When a neutral N interstitial in CrMoCN in P3̄m1 (32 atoms per supercell) is calculated with LAK, the density of states within about 0.4 eV of the Fermi energy is 0.349 states/eV per atom.

We ran r2SCAN+rVV10 on a two-dimensional crystal of Cr₂Se₂ClI in Pmm2 (2-layer stack) (remark: doubtful: the gap is so narrow that the bands may be crossed or inverted) and found that its calculated band gap Eg is 0.0 eV.

We ran SevenNet-0 (machine-learned potential) on vanadium-site Mn in A15 V₃Co (sublattice concentration 1/24) and found that its substitution energy is -0.1 eV.

We ran r2SCAN on Ti₈Ta₂Al₄C₅Cl in Cm (far configuration) and found that its density of states within about 0.4 eV of the Fermi energy is 0.408 states/eV per atom.

When a neutral B vacancy in MgB2C2 in Pnnm (60-atom cell, from the pure elements) is calculated with HSE06, the formation enthalpy is 5.3 eV.

We ran rVV10 on Te-site S (site 6 of 6) in BiIn₂SbTe₆ in Cm (sublattice concentration 1/18) and found that its unit cell dimension a is 7.600 Å, its b-axis lattice constant is 4.380 Å, its c-axis length is 20.19 Å, its average of the 3 shortest interatomic distances from the doping site is 2.649 Å and its relative change in volume per atom is -1.449 %.

When a neutral Br vacancy in TlCdSbBr6 in P312 (27-atom cell) is calculated with BLYP, the total magnetic moment per cell is 1 Bohr magnetons and the max. atomic spin moment ms is 0.718 Bohr magnetons.

We ran SevenNet-l3i5 (machine-learned potential) on Sr4TiRuO8 in Cmmm and found that its polycrystalline transverse sound velocity is 3.390 km s⁻¹ and its Debye temperature from elastic constants is 466.6 K.